Relaxed structures from a DFT study of Zn on Hf's site near the interface of amorphous HfO2 on amorphous InGaZnO4

They can include metastable forms and reference structures, such as a clean host or a free molecule. Learned potentials proposed many of the starting structures, and made any amorphous part.

A periodic cell (Ga40Hf79In40O320Zn41, charge +2), relaxed in HSE06:
520
Lattice="11 11 0 -11 11 0 0 0 26.3517" pbc="T T T"
O 7.89 12.037 0.036
O 6.066 8.443 0.123
O -3.05 12.133 0.102
O -4.969 8.477 0.207
In -9.295 9.341 0.217
In 1.703 9.351 0.217
O 4.349 16.771 0.43
O 4.389 5.828 0.466
O 5.152 11.12 0.471
O -5.548 11.301 0.484
O -7.547 8.348 0.604
Ga 0.979 4.283 0.667
O 3.433 8.345 0.66
Ga 0.864 15.343 0.705
In -1.452 2.165 0.844
O -0.536 5.593 0.868
O -0.617 16.616 0.881
Zn 5.243 13.05 1.003
In -1.35 13.123 0.988
O 0.217 7.974 1.089
Zn -5.773 13.286 1.066
O 0.206 18.984 1.11
O -3.232 9.817 1.535
O 7.674 9.786 1.518
Zn -4.034 7.421 1.641
O -3.78 5.397 1.68
Zn 7.012 7.611 1.673
O -3.791 16.5 1.746
In -6.138 9.547 1.78
In 4.826 9.613 1.825
O 1.911 5.363 1.912
In -1.241 9.486 1.912
O -10.239 10.302 1.855
O 0.751 10.297 1.863
In -9.088 12.049 1.88
In 1.899 12.037 1.949
In -1.277 20.575 1.886
O 0.84 2.86 1.979
O 0.739 13.825 1.969
O 1.84 16.363 1.976
Zn 7.295 11.608 2.051
Zn -3.681 11.663 2.054
Ga -1.951 5.491 2.191
O -7.328 13.169 2.214
O 3.654 13.159 2.203
In 3.645 17.604 2.211
In 3.66 6.648 2.258
O -2.199 7.431 2.3
O 6.646 13.433 2.342
Ga -1.973 16.549 2.261
O -2.172 18.491 2.342
Ga 0.675 6.724 2.401
O -4.378 13.472 2.427
Ga 0.666 17.785 2.454
O -1.725 3.647 2.599
O 9.29 11.873 2.625
O -7.746 10.463 2.749
O -1.73 11.917 2.723
O -1.745 14.705 2.664
O -5.644 7.744 2.793
O 5.362 7.815 2.808
Zn 2.976 3.794 2.923
O 3.201 10.453 2.857
Zn 2.972 14.789 2.898
Zn 6.223 15.213 2.947
Zn -4.737 15.281 3.001
O 1.974 7.811 3.094
O 2.022 18.845 3.065
O -5.124 10.841 3.308
O 5.869 10.879 3.386
O 4.522 4.92 3.474
Ga -9.331 9.637 3.544
O 4.517 15.894 3.457
O -0.512 5.909 3.596
Ga 1.625 9.599 3.583
O -0.504 16.956 3.643
Zn -6.736 11.934 3.699
Zn 4.247 11.948 3.724
In 0.132 3.838 3.77
Zn 8.185 13.452 3.828
In 0.118 14.866 3.8
Zn -2.804 13.484 3.898
O -0.67 20.31 3.937
O -0.658 9.277 3.952
O -9.738 11.612 4.078
O 1.222 11.621 4.108
O -3.341 6.002 4.543
In -1.872 7.578 4.518
In -1.863 18.627 4.542
O 2.006 4.056 4.586
In -0.798 11.373 4.62
In 10.228 11.381 4.587
O 2.006 15.011 4.574
O -3.329 17.02 4.561
In -5.209 7.205 4.772
In 5.804 7.236 4.778
Ga -4.151 10.39 4.796
Ga 6.859 10.409 4.834
O 3.69 6.874 4.934
O -3.7 8.663 4.929
O 3.677 17.833 4.932
O 7.307 8.682 4.974
O 6.795 14.292 5.004
O -4.208 14.316 5.058
O -0.761 2.636 5.176
O -2.825 11.673 5.234
O 8.201 11.689 5.222
O -0.796 13.66 5.198
O 2.058 9.437 5.428
O -8.882 9.451 5.383
O -7.238 12.698 5.381
O 3.753 12.718 5.407
In 3.637 15.843 5.547
In 3.642 4.881 5.555
Ga -3.737 4.822 5.897
Ga -3.738 15.854 5.928
Ga -7.992 8.027 6.108
Ga 3.007 8.039 6.134
In -8.955 11.612 6.079
In 2.024 11.628 6.093
Zn -5.556 13.171 6.064
Zn 5.453 13.17 6.059
O -5.364 5.614 6.307
O 5.637 5.657 6.315
O -5.033 11.079 6.275
O 5.992 11.101 6.319
O -1.076 7.489 6.458
O -0.034 10.744 6.503
O -1.085 18.506 6.486
O -0.009 21.735 6.488
O -6.229 8.46 6.692
O 4.762 8.495 6.712
Zn 0.383 8.79 6.765
Zn 0.388 19.793 6.782
Ga -0.343 3.046 6.931
Ga -0.37 14.052 6.951
Ga -3.268 11.955 7.085
Ga 7.757 11.984 7.081
O 0.081 4.758 7.427
O -2.666 4.893 7.396
O 1.829 7.429 7.38
Ga -6.113 10.138 7.439
O 0.065 15.767 7.434
O -2.676 15.9 7.432
O 1.823 18.44 7.36
Ga 4.882 10.168 7.463
O 1.018 1.915 7.586
O 3.307 4.523 7.566
Ga -1.229 6.082 7.585
O 0.997 12.924 7.597
O 3.288 15.521 7.561
Ga -1.242 17.093 7.605
Zn -5.459 6.957 7.739
Zn 5.534 6.991 7.749
O -7.858 10.687 7.686
O 3.135 10.713 7.695
O -4.527 13.222 7.707
O 6.492 13.259 7.69
O -1.787 2.169 7.754
O -1.81 13.162 7.769
Zn 1.75 5.612 8.094
O -2.546 10.575 8.06
O 8.463 10.596 8.065
Zn 1.74 16.62 8.082
In -0.617 11.377 8.437
In 10.405 11.382 8.424
O -3.831 7.284 8.703
O 7.175 7.305 8.697
O 0.585 9.527 8.83
O 0.593 20.525 8.839
In -3.193 3.461 8.922
In -3.203 14.44 8.936
O -5.248 10.404 9.005
O 5.745 10.427 9.035
Zn 2.033 2.261 9.156
Ga -8.623 9.994 9.247
Ga 2.363 9.998 9.248
Zn 2.015 13.261 9.165
Ga 4.206 4.535 9.264
O 4.505 6.439 9.276
O -0.76 6.661 9.329
In -3.457 9.196 9.269
In 7.553 9.212 9.267
Ga 4.192 15.536 9.253
O 4.493 17.434 9.266
O -0.766 17.664 9.347
Zn -5.502 12.37 9.449
Zn 5.494 12.406 9.45
O -7.062 13.684 9.544
O 3.922 13.691 9.548
O -7.38 8.899 10.021
O 3.624 8.906 9.995
O -4.896 15.487 10.006
O 6.096 15.481 9.999
O 2.394 5.402 10.113
Ga -0.115 8.323 10.059
O 2.379 16.396 10.105
Ga -0.113 19.327 10.073
O -8.85 11.467 10.265
O 2.134 11.467 10.274
O -3.837 12.956 10.301
O 7.176 12.96 10.274
O -0.903 0.908 10.383
O -0.925 11.897 10.396
In 6.322 6.608 10.546
Ga 3.147 7.143 10.55
Ga 3.138 18.13 10.549
O -2 3.964 10.602
In -4.689 6.597 10.553
O -1.741 9.006 10.594
O -2.027 14.962 10.641
O -1.735 20.024 10.599
Ga -1.389 5.689 10.783
Ga -1.401 16.688 10.797
O 1.362 2.75 10.943
O 1.336 13.752 10.948
O 1.378 7.905 11.065
O -4.532 8.777 11.09
O 6.468 8.79 11.084
Ga -6.109 9.821 11.128
Ga 4.898 9.856 11.088
O 1.374 18.887 11.079
O -5.982 11.644 11.289
O 5.017 11.682 11.294
In -2.679 11.687 11.391
In 8.333 11.687 11.356
Zn -10.353 11.612 11.545
Ga 1.701 4.405 11.629
O -2.842 6.426 11.616
Zn 0.629 11.603 11.556
In -7.618 12.842 11.562
In 3.36 12.848 11.572
Ga 1.677 15.409 11.624
O -2.845 17.444 11.622
Zn -4.209 14.383 11.701
Zn 6.764 14.365 11.687
O -0.013 5.197 11.9
O -6.473 6.73 11.873
O 4.545 6.742 11.882
O -0.024 16.21 11.916
O 3.492 3.915 12.139
O 3.447 14.918 12.168
In -1.146 3.249 12.463
In -2.433 8.446 12.531
In -1.15 14.255 12.499
In -2.436 19.457 12.534
O 0.265 9.954 12.575
O 0.3 20.958 12.569
O -6.776 9.406 12.813
O 4.208 9.424 12.76
Ga 4.46 5.22 12.881
Ga 1.027 8.327 12.947
O -3.085 13.178 12.918
O 7.926 13.183 12.881
Ga 4.44 16.221 12.887
O -2.899 10.512 13.031
O 8.101 10.524 13
Ga 1.031 19.32 12.959
O 6.163 15.53 13.149
O -0.229 1.574 13.184
O -0.257 12.559 13.193
O -4.813 15.541 13.173
O -0.63 7.476 13.341
O -8.356 12.032 13.321
O 2.609 12.024 13.317
O 1.995 6.702 13.432
Zn 5.499 8.254 13.443
O -0.634 18.489 13.359
Zn -5.483 8.258 13.517
O 1.985 17.698 13.462
O 1.172 3.922 13.589
O 1.111 14.908 13.609
Zn -3.253 5.799 13.703
Zn -3.254 16.831 13.739
O -3.776 7.639 13.836
O 7.212 7.664 13.839
Zn 10.257 10.73 13.933
O -1.614 4.609 13.988
Zn -0.772 10.724 13.951
O -1.644 15.623 14.011
Hf 0.218 5.729 14.115
Zn -7.764 10.328 14.146
Zn 3.245 10.323 14.122
Hf 0.206 16.733 14.136
Hf 1.418 2.125 14.452
Hf 1.391 13.108 14.467
Hf -3.588 11.99 14.649
Hf 7.418 11.99 14.609
O 4.242 5.511 14.708
O 1.826 8.855 14.729
O 4.245 16.526 14.716
O 1.83 19.851 14.756
O -5.362 13.271 15.091
O 5.644 13.274 15.069
Hf 2.979 7.142 15.238
O 4.705 8.213 15.289
Hf 2.97 18.137 15.272
O -6.294 8.203 15.354
O -2.06 10.898 15.419
O 8.949 10.9 15.376
Hf -5.336 15.252 15.391
Hf 5.664 15.25 15.393
O -10.349 11.317 15.505
O 0.631 11.31 15.531
O -3.655 5.195 15.659
O -4.934 10.849 15.742
O 6.072 10.841 15.683
O 8.432 13.37 15.708
O -3.675 16.236 15.722
O 1.641 5.678 15.811
O -2.583 13.365 15.758
O 2.847 13.608 15.838
O 1.631 16.668 15.838
O 0.101 2.794 15.935
O -0.799 6.012 15.908
O -8.133 13.598 15.86
O -0.81 17.014 15.929
O 3.325 10.732 16.036
O 0.072 13.778 15.956
O -7.689 10.748 16.061
Hf -1.823 4.281 16.185
Hf -1.825 15.274 16.21
Hf -6.506 12.264 16.522
Hf 4.501 12.258 16.493
Hf -1.007 1.164 16.556
Hf -1.019 12.143 16.619
Hf 5.846 9.044 16.716
Hf -9.7 9.744 16.708
Hf 1.302 9.726 16.69
Hf -5.166 9.045 16.781
O -3.494 8.038 16.946
O 7.513 8.037 16.925
O 2.409 7.861 17.11
O -0.196 8.25 17.138
O -0.194 19.258 17.138
O 2.404 18.855 17.154
O -5.637 15.33 17.328
O 5.39 15.313 17.337
Hf 0.604 6.401 17.429
Hf 1.75 3.326 17.483
Hf 1.736 14.346 17.468
Hf 0.581 17.402 17.455
O -0.117 4.34 17.652
O -0.152 15.321 17.672
O 10.469 10.607 17.8
O 5.095 7.42 17.864
O -0.558 10.581 17.853
O -2.693 4.644 17.963
O -5.902 7.452 17.968
O 5.832 12.474 18.003
O -5.128 12.562 18.022
O -2.709 15.587 17.984
Hf -1.961 8.746 18.13
Hf -4.238 17.126 18.091
Hf -1.959 19.759 18.122
Hf -4.259 6.11 18.177
O 3.456 13.283 18.241
O -1.655 1.997 18.288
O 2.236 10.249 18.339
O -7.512 13.281 18.282
O -8.765 10.223 18.379
O -1.706 12.916 18.369
O 2.105 5.133 18.541
O 5.1 9.928 18.457
O -5.955 10 18.472
O 7.957 10.412 18.534
O -3.076 10.382 18.558
O 2.077 16.136 18.553
O 1.048 1.941 18.65
O 1.018 12.973 18.651
Hf 3.572 8.506 18.937
Hf -7.5 8.501 18.996
Hf 5.208 14.194 19.118
Hf -5.797 14.308 19.135
O -2.877 7.191 19.221
O -2.866 18.171 19.182
Hf -1.186 3.801 19.299
O -0.408 6.126 19.337
Hf -1.202 14.713 19.316
O -0.431 17.117 19.331
O 1.696 7.743 19.629
Hf -4.714 11.355 19.618
Hf 9.661 11.424 19.618
O -5.157 5.258 19.716
Hf -1.382 11.337 19.713
Hf 6.311 11.252 19.706
Hf -8.429 11.82 19.686
Hf 2.55 11.847 19.65
O -5.173 16.341 19.671
O 1.636 18.761 19.7
O -1.035 19.986 19.949
O -1.024 8.976 19.989
O 6.832 13.465 20.125
O -4.224 13.547 20.205
O 4.547 12.245 20.336
Hf 1.384 5.739 20.354
O -6.445 12.247 20.446
Hf 1.356 16.742 20.377
O -2.363 4.787 20.562
O -6.819 7.481 20.638
O 4.279 7.624 20.606
O 2.991 9.912 20.575
O 0.507 11.149 20.618
O -10.5 11.171 20.61
O -2.383 15.706 20.574
O 0.435 4.015 20.703
O -8.004 9.916 20.674
O 0.399 14.992 20.71
O -1.33 2.215 20.752
O -1.343 13.136 20.82
O 4.164 14.773 20.78
O -6.888 14.915 20.761
Hf -1.743 6.71 20.929
Hf 0.892 9.092 20.928
O -3.037 11.125 20.943
O 8.105 11.164 20.901
Hf -1.77 17.62 20.896
Hf 0.736 20.113 21.03
O -5.175 9.743 21.18
O -8.714 12.984 21.35
O 5.991 9.91 21.394
O 2.273 12.961 21.375
Hf 4.682 5.803 21.541
Hf 4.68 16.613 21.588
Hf -3.456 3.479 21.698
O 0.186 7.085 21.723
O 0.12 17.98 21.748
Hf 0.385 2.2 21.832
Hf -3.486 14.502 21.806
O -3.094 18.793 21.849
O -3.151 7.81 21.886
Hf 0.382 13.194 21.861
O 2.564 5.965 21.962
O 2.514 16.863 22.002
Hf -6.896 8.907 22.226
Hf 4.196 9.242 22.211
O -4.462 5.135 22.3
Hf 4.126 13.29 22.311
Hf -6.876 13.486 22.292
O -4.529 16.167 22.291
Hf 7.892 9.759 22.353
Hf -3.2 9.758 22.46
O -5.374 10.403 22.474
O -0.945 20.514 22.547
O 2.082 8.72 22.561
O -1.158 9.625 22.64
O 2.04 19.611 22.578
O 4.061 11.218 22.825
O -1.985 5.672 22.87
O 6.168 13.383 22.852
O -2.096 16.583 22.882
O -5.912 7.267 23.032
O 5.09 7.4 23.032
O -4.895 13.337 22.973
O 4.165 15.252 23.22
O -2.3 2.905 23.253
O 4.107 4.281 23.251
O 0.554 0.767 23.4
Hf 1.557 6.997 23.419
O -2.364 13.834 23.352
Hf 1.496 17.896 23.449
O 0.414 3.346 23.485
O 0.55 11.79 23.463
O 0.359 14.355 23.514
Hf -3.774 17.731 23.537
Hf -3.724 6.653 23.563
O -7.836 12.716 23.92
O 8.486 11.096 23.976
O 7.215 8.767 24.084
O -2.775 11.065 24.149
O -3.811 8.66 24.209
Hf -1.257 4.381 24.323
O -7.058 9.227 24.328
Hf 10.364 10.389 24.349
O 3.219 13.075 24.271
Hf -1.325 15.384 24.346
Hf -0.675 10.416 24.389
O 3.947 9.286 24.474
O 0.148 6.012 24.561
O 6.106 11.319 24.586
Hf 7.306 12.984 24.565
O 0.065 16.991 24.604
O 2.975 6.406 24.702
O 2.978 17.367 24.682
O 0.6 8.675 24.848
Zn -7.232 11.087 24.767
Hf -3.785 13.105 24.757
Hf 1.242 1.966 24.938
O -5.097 5.875 24.926
O 5.855 5.902 24.885
Hf 4.111 11.251 24.871
O 0.598 19.609 24.875
Hf 1.182 13.042 25
Hf 4.052 4.521 25.225
Hf 3.997 15.403 25.186
O -2.468 6.281 25.272
Hf -6.412 7.483 25.292
Hf 4.582 7.524 25.342
O -2.552 17.41 25.272
O -5.288 11.29 25.402
O -2.701 3.556 25.622
O -2.847 14.712 25.589
O -5.473 14.137 25.727
O 5.565 14.105 25.729
Hf -0.808 7.23 25.833
Hf 7.286 10.027 25.771
O -0.221 0.791 25.863
O -0.178 3.322 25.903
O 2.372 3.601 25.907
O -1.677 9.189 25.87
Hf -3.614 9.942 25.853
O -0.227 11.781 25.925
O -0.294 14.325 25.938
Hf -0.85 18.282 25.865
O -1.709 20.242 25.871
O 2.236 14.71 25.966
O -8.653 11.39 26.145
O 2.361 11.394 26.121
Zn -4.106 4.789 26.227
Zn -4.035 16.089 26.257
